Q: What does HISS give for a thin (110)-oriented layer of Sr2Ir (ca. 8 Å thick, outermost iridium exchanged for rhodium)?
A: The calculated bandgap is 0.00 eV.